Computed values

compound; space group; case; method; remark; result
α-quartz SiO2; P3221; F on O's site next to F on O's site, in its lowest form at each charge; hybrid DFT (HSE06); not checked against measurements; "ΔE^f (q = 0, hydrostatic, ΔV/V0 = -1.5%) 30 meV; ΔE^f (q = 0, hydrostatic, ΔV/V0 = +1.5%) -24 meV; strain-induced shift in formation energy under -2% in-plane biaxial strain on (001), charge state q = 0 49 meV; formation energy at -1% strain under [100] uniaxial stress relative to the unstrained crystal, charge state 0, energetically most favourable orientation -16 meV; formation energy at +1% strain under [100] uniaxial stress relative to the unstrained crystal, charge state 0, energetically most favourable orientation -60 meV"
gas-phase dissociative ionization e⁻ + Htriaz → CH3CHNNNHCH(CH3)2 + CH3⁺ + 2 e⁻; -; parent molecule: 1,3-diisopropyltriazene; B2GP-PLYP-D3(BJ)//ωB97X-D3(BJ); this method's mean absolute error is over its lab check's limit; minimum energy thermochemically required for the reaction at 0 K 12.74 eV
clean (0001) surface of ruthenium; -; reaction MeSH → CH3S* + H* (MeSH = methanethiol), A = 1.01 nm² per cell; RPBE//r2SCAN+rVV10; not checked against measurements; reaction energy from the separated reactants to the adsorbed products -1.99 eV
rocksalt magnesia; -; P substituting for Mg, defect charge +3, concentration 1e20 cm⁻³, carrier-phonon scattering not included; PBEsol (partly with r2SCAN force constants) + T-matrix and Boltzmann transport; "the same calculation in r2SCAN missed its lab check on dopants that give free carriers; the defect's scattering is probably a little low"; "κ_lat(200 K) 63.4 W/m·K; κ_lat(400 K) 31.8 W/m·K; κ_lat(600 K) 21.1 W/m·K"
clean TiN(100); -; "N atom (bonded to 2 H and N, and to Ti of the surface; one of 2 alike) of intact adsorbed N2H4, coverage 0.86 × 10¹⁴ cm⁻²"; r2SCAN ΔSCF on r2SCAN+rVV10 geometries; its lab check passed, but had no case like this; "N 1s binding energy (referenced to the Fermi level, calibrated to one measured line) 401.61 eV; EB(N 1s) − EB(substrate N 1s) 4.39 eV; N 1s CLS in the initial-state approximation, relative to the substrate peak 2.98 eV; final-state term of ΔEB(N 1s) relative to the substrate peak 1.41 eV"
N_O in amorphous Ga-Zn oxide (Ga:Zn = 5:1); -; O site originally coordinated by two Ga (1.84, 1.86 Å) and one Zn (2.03 Å), Fermi level at the CBM, referenced to ½N₂ and ½O₂; HISS; "a learned potential made the glass; not checked against measurements, and a related check on crystals missed; one site in one model"; "E_f (q = +1) 7.13 eV; E_f (q = -1) 2.68 eV"
SiH₂Cl₂ on bare θ-phase TaN(0001) terminating in Ta; -; coverage 1.12 per nm², reacted: split into SiH2 (on Ta) and 2 × Cl (on Ta), 2 Si-Cl bonds opened; rev-vdW-DF2; "the same calculation in r2SCAN+rVV10 missed its lab check; the surface is metastable, as it has a lower form; other products may be lower"; E_ads for reactive adsorption from the gas phase (negative if exothermic) -5.80 eV
dissociation of CHCHC* into CHC* and CH* on the Co/Si-terminated CoSi(100) surface precovered with 16.2 Si atoms per nm²; -; in-plane cell area 1.17 nm²; harmonic transition-state theory on rev-vdW-DF2; "this method missed its lab check on clean surfaces' barriers; the surface itself rearranges; the layer rearranges into a lower form than its reference; the layer is metastable; only an estimate, as no saddle converged"; "log10 kf(200 °C) in s⁻¹ -2.5; log10 kf(300 °C) in s⁻¹ 0.2; log10 kf(400 °C) in s⁻¹ 2.2; log10 of the reverse rate constant in s⁻¹ at 300 °C, per site at unit coverages -5.1"
NH₃ on the bare copper (110) surface; -; molecular adsorption, coverage 0.93 nm⁻²; RPBE; -; min. d(N–Cu), adsorbate N to surface Cu 2.11 angstrom
carborundum; P6₃mc, hexagonal; 1/3[2-1-10](0001) slip, 4H polytype, slip between the widely spaced planes (shuffle set), 2% biaxial compressive in-plane strain; HSE06 on r2SCAN geometries; not checked against measurements; γus (normal relaxation only) 4279 mJ/m²
B-niobia; C2/c, monoclinic; P substituting for Nb; hybrid DFT (HSE06); "a charge may not be stable; the host's gap is unsure"; "(2-/0) transition level above the valence band 3.90 eV; (2-/0) transition level below the conduction band 0.27 eV"
clean monoclinic HfO₂(-111) surface; -; F atom (bonded to Hf of the surface) of reacted XeF2 (split into Xe (on Hf) and 2 × F (on Hf)), coverage 0.76 × 10¹⁴ cm⁻²; r2SCAN ΔSCF on r2SCAN+rVV10 geometries; "not checked against measurements; other products may be lower"; "F 1s binding energy shift relative to F bonded to Xe in gas-phase XeF₂ -2.45 eV; F 1s binding-energy shift excluding final-state relaxation, relative to F bound to Xe in gaseous XeF₂ -1.57 eV; F 1s final-state shift (screening part only) vs. Xe-bonded F in XeF₂(g) -0.88 eV"
the second transition state in the aqueous cleavage of the Si-F bond of Si(OH)3-F by water; -; "3 further explicit waters, in pure water, associative path; at this point: Si-F breaks"; ωB97M-V/SMD//B3LYP-D4; -; "WBI(Si–F_leaving) 0.21; IAO charge on the central Si atom 1.92 e; IAO charge on the leaving F -0.65 e"
vacancy of W in free-standing monolayer WS2 (2H) under 2% biaxial compression; -; -; dielectric-dependent range-separated hybrid r2SCAN; such values missed their lab check; "(2-/1-) double acceptor level above the valence band 2.70 eV; (2-/1-) double acceptor level below the conduction band 0.42 eV; vacuum-referenced (-1/-2) charge transition level -3.66 eV"
glassy InGaZnO₄; -; "O atom (bonded to 1 In, 1 Ga and 1 Zn; 3.01 Å from the defect) at an O vacancy holding one H (charge -1; as H on metal; the missing O was bonded to 2 In and 1 Ga; nearest metals In at 1.9 Å, In at 2.5 Å, Ga at 3.1 Å, Ga at 3.7 Å and Ga at 3.8 Å)"; LAK on r2SCAN geometries; "such values missed their lab check; a learned potential made the glass; it may ionize in a larger cell; metals trap two of the electrons, and in HSE06 such forms are almost never as stable as charge +1"; C_Q(¹⁷O) 4.73 MHz
*SiHI → *SiI + *H on t-WSi₂(112) (tetragonal phase, Si-terminated); -; -; r2SCAN+rVV10//rev-vdW-DF2; not checked against measurements; reaction energy for separately adsorbed reactants and products -0.23 eV
t-phase Hf₀.₇₅Zr₀.₂₅O₂ (P42/nmc) with 12.5% La (cation-site basis) and 3.12% compensating O vacancies (O-site basis); -; 0 GPa, Hf₂₁Zr₇La₄O₆₂ quasirandom supercell, single configuration; r2SCAN+rVV10; "the tetragonal cell is distorted, and is tetragonal only on average; nearer to cubic than to tetragonal"; "CN_eff(La) 7.7; average bond length of La 2.445 angstrom; CN_eff(Hf) 6.6; average bond length of Hf 2.138 angstrom; CN_eff(Zr) 6.8; average bond length of Zr 2.158 angstrom"
gas-phase dissociation Ta(tBu)Cl4 → Ta(tBu)Cl3 + Cl; -; -; B2GP-PLYP-D3(BJ)//ωB97X-D3(BJ); not checked against measurements; bond dissociation energy at 0 K 3.82 eV
pristine rhodium (111) substrate; -; "C atom (in C2H6Si; bonded to 3 H and Si; one of 2 alike) of reacted SiMe3Cl (split into C2H6Si (on Rh), CH3 (on Rh) and Cl (on Rh)), coverage 1.01 × 10¹⁴ cm⁻²"; PBEsol ΔSCF on r2SCAN+rVV10 geometries; "its lab check passed, but had no case like this; other products may be lower"; C 1s binding energy (referenced to the Fermi level, calibrated to one measured line) 283.52 eV
SiH₂ adsorbed on the (010) surface of ScSi with mixed Sc/Si termination (lattice parameters c < a < b); -; -; RPBE//rev-vdW-DF2; "the same calculation in rev-vdW-DF2 missed its lab check; the program warned about an electronic state"; ΔE_form (ref. SiH₄(g) and H₂(g)) -0.36 eV
SiCl₄ on a clean silicon (100) surface, p(2×2) reconstruction with asymmetric (buckled) dimers; -; molecular adsorption, coverage 0.85 nm⁻²; RPA+rSE@PBEsol//r2SCAN+rVV10; "not checked against measurements; at best metastable, as a reacted form is lower in r2SCAN+rVV10"; energy of adsorption, negative when adsorption is favorable -0.40 eV
HfZrO4; Pc; vacancy of O next to a vacancy of O, polar orthorhombic phase, Hf and Zr in alternate (001) planes, charge -1, spin 1/2, on the O site with 2 Hf and 2 Zr at a mean 2.19 Å and the O site with 2 Hf and 2 Zr at a mean 2.19 Å, about C1 symmetry, nucleus: Zr with 5 O at 2.12 to 2.28 Å, with the most spin; hybrid DFT (HSE06); "hardly checked against measurements for such a metal; this charge is never the stable one; much of the isotropic part may be the PAW potential's error; the isotropic part is numerically unsure by about 3 MHz; the orbital term is left out, and may be large; the isotropic part lacks core polarization"; "zirconium-91 principal hyperfine coupling (smallest in magnitude) 27.2 MHz; A(⁹¹Zr) principal value (middle in magnitude) 34.3 MHz; ⁹¹Zr principal hyperfine coupling constant of largest magnitude 62.3 MHz"
isolated neutral Si–V atom pair; -; energetically most favorable electronic state identified; scalar-relativistic r2SCAN; -; "energy of the next electron configuration found above the lowest at 1.4 Å separation 0.39 eV; energy of the next electron configuration found above the lowest at 1.5 Å separation 0.72 eV; energy of the next electron configuration found above the lowest at 1.6 Å separation 0.72 eV; energy of the next electron configuration found above the lowest at 1.8 Å separation 0.79 eV; energy of the next electron configuration found above the lowest at 2 Å separation 0.33 eV"
aluminium oxide; R-3c, rhombohedral; 1/3[20-2-1](01-12) slip, cut between adjacent atomic planes with a spacing of 1.35 Å; DFT (r2SCAN); not checked against measurements; "γus (normal relaxation only) 4491 mJ/m²; normalized displacement at the GSFE curve maximum, with atoms relaxed only normal to the fault plane 0.71; τ_max (relaxed only along the normal) 45.10 GPa"
Fe-doped polar orthorhombic HfO₂ (Pca2₁) with Fe on 6.25% of cation sites and charge-compensating vacancies on 1.56% of O sites; -; 0 GPa, Hf₃₀Fe₂O₆₃ quasirandom supercell, single configuration; r2SCAN+rVV10; -; "CN_eff(Fe) 5.4; average bond length of Fe 2.043 angstrom; CN_eff(Hf) 6.7; average bond length of Hf 2.126 angstrom; CN_eff(O) 3.4; average bond length of O 2.121 angstrom"
a-InZnO (In:Zn = 1:1); -; O atom (bonded to 2 In and 2 Zn at 2.09 to 2.13 Å), defect-free quenched configuration #3; DFT (r2SCAN); "such values missed their lab check; a learned potential made the glass"; "C_Q(¹⁷O) 3.22 MHz; ηQ 0.56"
Mg2Rh; I4/mmm; r2SCAN structure; LAK + Boltzmann transport with a constant mean free path; the same calculation in r2SCAN missed its lab check; "apparent carrier conc. n_Hall at 295 K (from magnitude of avg. RH) 3.81 ×10²² cm⁻³; Hall mobility per nanometre of carrier mean free path (T = 295 K) 1.24 cm²/Vs"
one Li atom on free-standing monolayer 1H-MoS2 with Re in place of one Mo; -; where it lands; r2SCAN+rVV10; -; "QTAIM charge of Li 0.91 e; Hirshfeld-partitioned spin magnetization on Li 0.00 Bohr magnetons; M_tot 0 Bohr magnetons; distance of closest approach between Li and S atoms 2.38 angstrom; distance of closest approach between Li and Mo atoms 3.02 angstrom"
the reaction MoCl4(g) + 4/3 NH3(g) → Mo(s) + 2/3 N2(g) + 4 HCl(g); -; -; r2SCAN+rVV10//rev-vdW-DF2; this method missed its lab check, putting depositions too far uphill; "ΔEel for the reaction 2.16 eV; reaction free energy at 200 °C with each gas at 1 bar 0.45 eV; reaction free energy at 300 °C with each gas at 1 bar 0.18 eV; reaction free energy at 400 °C with each gas at 1 bar -0.10 eV"
SiHMe3 adsorbed on Ir(111), with a quarter layer of O in fcc hollows (2×2); -; molecular adsorption, coverage 0.98 nm⁻²; vdW-DF2; "not checked against measurements; at best metastable, as a reacted form is lower in r2SCAN+rVV10"; energy of adsorption, negative when adsorption is favorable -0.95 eV
lithium- and scandium-codoped wurtzite ZnO, with 4.17% and 4.17% of cation sites occupied, respectively; -; 0 GPa, Zn₄₄Li₂Sc₂O₄₈ quasirandom supercell, single configuration; r2SCAN+rVV10; -; "mean Z* of O normal to the c axis -2.07 e; mean Z*33 of O (3 ∥ c) -2.13 e"
non-crystalline In–Ga–Zn oxide with [In]:[Ga]:[Zn] = 4:1:1; -; O atom (bonded to 2 In, 1 Ga and 1 Zn at 1.95 to 2.15 Å), defect-free quenched configuration #4; r2SCAN with semicore states; "such values missed their lab check; a learned potential made the glass"; C_Q(¹⁷O) 2.21 MHz